When NaBi2TaO6 in R3 (R3 ordered phase, 29% dissimilar pairs) is calculated with HSEsol (remark: doubtful: it includes the strain energy of another functional's geometry), the relative energy vs. the R3 ordering with 100% heteroatomic pairs is 44.73 meV atom⁻¹.

We ran MACE-MPA-0 (machine-learned potential) on Mg2YAsO6 in R3 (R3 ordered phase, 46% dissimilar pairs) and found that its relative energy vs. the R3 ordering with 100% heteroatomic pairs is -14.14 meV atom⁻¹.